Computed values

Q: What does r²SCAN give for a Ga atom (bonded to 4 O; 3.02 Å from the defect) at interstitial H (charge +1; as a hydroxyl; nearest metals In at 2.5 Å, Zn at 2.6 Å, In at 2.6 Å, Zn at 2.7 Å and Ga at 2.9 Å) in amorphous InGaZnO4 of low density (5.53 g/cm³) (remark: not checked against measurements; a learned potential made the glass; includes a lasting rearrangement of the glass; without the cell's charged background, about 0.2 eV higher per unit of positive charge; with the core hole its sign may differ)?
A: The initial-state Ga 1s core-level shift (CLS) from the mean Ga binding energy in the defect-free film is -0.19 eV and the ΔE_B(Ga 1s, initial state) with respect to the same site in the defect-free cell is -0.06 eV.

Q: What does r²SCAN give for a Ga atom (with a share of the trapped electrons; neighbours O at 1.96, 1.98, 2.01 and 2.16 Å; nearest metal Ga at 2.49 Å; 2.76 Å from the defect) at interstitial H (charge -1; as a hydroxyl; nearest metals Ga at 2.6 Å, Ga at 2.6 Å, Ga at 2.8 Å, Ga at 2.8 Å and Ga at 2.9 Å) in a-Ga₂O₃ (remark: not checked against measurements; a learned potential made the glass; metals trap two of the electrons, and in HSE06 such forms are almost never as stable as charge +1; without the cell's charged background, about 0.2 eV higher per unit of positive charge; with the core hole its sign may differ)?
A: The initial-state Ga 1s core-level shift (CLS) from the mean Ga binding energy in the defect-free film is 0.05 eV and the ΔE_B(Ga 1s, initial state) with respect to the same site in the defect-free cell is -0.22 eV.